## a shorted capacitor of polar (Pca21) Hf0.5Zr0.5O2 (111) between Pt(111) electrodes, 6 cation planes thick, ordered alloy, fcc Pt strained to fit the film, abrupt single-domain model, polarization counted from cubic fluorite, with 1 O removed for each outermost cation at its top interface, polarized toward the top interface, planes counted from the interface that the polarization points away from
r2SCAN+rVV10 results
remark: not checked against measurements; an electrode reconstructed; the film became polar in the plane at an interface
layer-projected DOS at the Fermi energy, cation layer 1: 0.033 per eV per cation
layer-projected DOS at the Fermi energy, cation layer 2: 0.0020 per eV per cation
layer-projected DOS at the Fermi energy, cation layer 3: 0.00013 per eV per cation
layer-projected DOS at the Fermi energy, cation layer 4: 0.00028 per eV per cation
layer-projected DOS at the Fermi energy, cation layer 5: 0.0068 per eV per cation
layer-projected DOS at the Fermi energy, cation layer 6: 0.12 per eV per cation

## a shorted capacitor of tetragonal (P4mm) BaTiO3 (001) on SrO-ended SrRuO3(001) and under Ir(001), 17 cation planes thick, ending in TiO2, cubic perovskite SrRuO3 and fcc Ir strained to fit the film, abrupt single-domain model, polarized away from the top interface, planes counted from the interface that the polarization points away from
r2SCAN+rVV10 results
remark: not checked against measurements
layer-projected DOS at the Fermi energy, cation layer 1: 0.16 per eV per cation
layer-projected DOS at the Fermi energy, cation layer 2: 0.0053 per eV per cation
layer-projected DOS at the Fermi energy, cation layer 3: 0.0089 per eV per cation
layer-projected DOS at the Fermi energy, cation layer 4: 0.00016 per eV per cation
layer-projected DOS at the Fermi energy, cation layer 5: 0.00057 per eV per cation
layer-projected DOS at the Fermi energy, cation layer 6: 7.4e-06 per eV per cation

## a shorted capacitor of polar (Pca21) Hf0.5Zr0.5O2 (001) between RuAl(110) electrodes, 8 cation planes thick, ordered alloy, CsCl-type RuAl strained to fit the film, abrupt single-domain model, polarization counted from cubic fluorite, with 1/2 O removed and 1/2 N added for each outermost cation at its top interface, polarized away from the top interface, planes counted from the interface that the polarization points away from
r2SCAN+rVV10 results
remark: not checked against measurements
layer-projected DOS at the Fermi energy, cation layer 1: 0.089 per eV per cation
layer-projected DOS at the Fermi energy, cation layer 2: 0.0048 per eV per cation
layer-projected DOS at the Fermi energy, cation layer 3: 0.00033 per eV per cation
layer-projected DOS at the Fermi energy, cation layer 4: 2.8e-05 per eV per cation
layer-projected DOS at the Fermi energy, cation layer 5: 3.9e-05 per eV per cation
layer-projected DOS at the Fermi energy, cation layer 6: 0.00046 per eV per cation

## wurtzite Al₀.₇₅Y₀.₂₅N(0001) film sandwiched between C-terminated TaC(111) electrodes under short-circuit conditions, monodomain layer 8 cation planes thick, lower-fraction cation ordered into zigzag chains, abrupt junctions, B1-phase TaC strained to be commensurate with the layer, plane index rising toward the interface P points to
r2SCAN+rVV10 results
remark: not checked against measurements; the electrode is strained by up to 6.2%
layer-projected DOS at the Fermi energy, cation layer 1: 0.032 per eV per cation
layer-projected DOS at the Fermi energy, cation layer 2: 0.0015 per eV per cation
layer-projected DOS at the Fermi energy, cation layer 3: 0.00012 per eV per cation
layer-projected DOS at the Fermi energy, cation layer 4: 1.8e-05 per eV per cation
layer-projected DOS at the Fermi energy, cation layer 5: 5e-05 per eV per cation
layer-projected DOS at the Fermi energy, cation layer 6: 0.00026 per eV per cation

## wurtzite Ga₀.₆₇Sc₀.₃₃N(0001) film sandwiched between N-terminated HfN(111) electrodes under short-circuit conditions, monodomain layer 8 cation planes thick, lower-fraction cation ordered into zigzag chains, abrupt junctions, B1-phase HfN strained to be commensurate with the layer, plane index rising toward the interface P points to
r2SCAN+rVV10 results
remark: not checked against measurements; an electrode reconstructed
layer-projected DOS at the Fermi energy, cation layer 1: 6.4e-05 per eV per cation
layer-projected DOS at the Fermi energy, cation layer 2: 1.4e-05 per eV per cation
layer-projected DOS at the Fermi energy, cation layer 3: 3.8e-06 per eV per cation
layer-projected DOS at the Fermi energy, cation layer 4: 4.4e-06 per eV per cation
layer-projected DOS at the Fermi energy, cation layer 5: 1.6e-05 per eV per cation
layer-projected DOS at the Fermi energy, cation layer 6: 0.00015 per eV per cation

## short-circuited TiN(111)/Pca2_1-Hf₀.₅Zr₀.₅O₂(001)/TiN(111) heterostructure with each electrode terminated by its Ti plane, 8 cation planes thick, ordered alloy, rock-salt TiN strained to fit the film, abrupt single-domain model, polarization counted from cubic fluorite, polarized from bottom to top, with one O vacancy between cation planes 2 and 3 from the bottom, on a site that is fourfold in the bulk, one per 79 Å², neutral cell, planes counted from the interface that the polarization points away from
r2SCAN+rVV10 results
remark: not checked against measurements; the film became distorted at an interface
layer-projected DOS at the Fermi energy, cation layer 1: 0.24 per eV per cation
layer-projected DOS at the Fermi energy, cation layer 2: 0.015 per eV per cation
layer-projected DOS at the Fermi energy, cation layer 3: 0.0027 per eV per cation
layer-projected DOS at the Fermi energy, cation layer 4: 0.00041 per eV per cation
layer-projected DOS at the Fermi energy, cation layer 5: 0.0013 per eV per cation
layer-projected DOS at the Fermi energy, cation layer 6: 0.016 per eV per cation

## a shorted capacitor of polar (Pca21) Hf0.5Zr0.5O2 (111) between Ir(111) electrodes, 6 cation planes thick, ordered alloy, fcc Ir strained to fit the film, abrupt single-domain model, polarization counted from cubic fluorite, with 1 O added for each outermost cation at its top interface, polarized away from the top interface, planes counted from the interface that the polarization points away from
r2SCAN+rVV10 results
remark: not checked against measurements
layer-projected DOS at the Fermi energy, cation layer 1: 0.0094 per eV per cation
layer-projected DOS at the Fermi energy, cation layer 2: 0.00076 per eV per cation
layer-projected DOS at the Fermi energy, cation layer 3: 5e-05 per eV per cation
layer-projected DOS at the Fermi energy, cation layer 4: 0.00015 per eV per cation
layer-projected DOS at the Fermi energy, cation layer 5: 0.0032 per eV per cation
layer-projected DOS at the Fermi energy, cation layer 6: 0.054 per eV per cation

## short-circuited W(110)/Pca2_1-Hf₀.₅Zr₀.₅O₂(001)/W(110) heterostructure, 8 cation planes thick, ordered alloy, bcc W strained to fit the film, abrupt single-domain model, polarization counted from cubic fluorite, with Mg in place of all the outermost cations and 1 O removed for each outermost cation at its top interface, polarized away from the top interface, planes counted from the interface that the polarization points away from
r2SCAN+rVV10 results
remark: not checked against measurements; the film became distorted at an interface
layer-projected DOS at the Fermi energy, cation layer 1: 0.014 per eV per cation
layer-projected DOS at the Fermi energy, cation layer 2: 0.0046 per eV per cation
layer-projected DOS at the Fermi energy, cation layer 3: 0.00045 per eV per cation
layer-projected DOS at the Fermi energy, cation layer 4: 4.3e-05 per eV per cation
layer-projected DOS at the Fermi energy, cation layer 5: 5.2e-05 per eV per cation
layer-projected DOS at the Fermi energy, cation layer 6: 0.00065 per eV per cation

## short-circuited W(110)/Pca2_1-ZrO₂(001)/W(110) heterostructure, 8 cation planes thick, bcc W strained to fit the film, abrupt single-domain model, polarization counted from cubic fluorite, with 1/2 O added and 1/2 H added for each outermost cation at its top interface, polarized toward the top interface, planes counted from the interface that the polarization points away from
r2SCAN+rVV10 results
remark: not checked against measurements
layer-projected DOS at the Fermi energy, cation layer 1: 0.11 per eV per cation
layer-projected DOS at the Fermi energy, cation layer 2: 0.0068 per eV per cation
layer-projected DOS at the Fermi energy, cation layer 3: 0.00034 per eV per cation
layer-projected DOS at the Fermi energy, cation layer 4: 2.9e-05 per eV per cation
layer-projected DOS at the Fermi energy, cation layer 5: 3.1e-05 per eV per cation
layer-projected DOS at the Fermi energy, cation layer 6: 0.00044 per eV per cation